First-principles data

Formula; Symmetry; Method; Formation energy [eV per atom]
Cr4GaC2P; P-6m2; DFT (r2SCAN); -0.16
SrAuSn; Pnma; DFT (r2SCAN); -0.81
AuSbS2; R-3m; r2SCAN+rVV10; -0.08
C4H8Cl3MoO2; P-1; r2SCAN+rVV10; -0.61